Hf3RhCo2Al3 (P-62m, No. 189) by r2SCAN+rVV10 → formation energy -0.63 eV atom⁻¹
K2SrZn2Se3S (P-1) by SevenNet-0 (machine-learned potential) → formation energy -1.22 eV atom⁻¹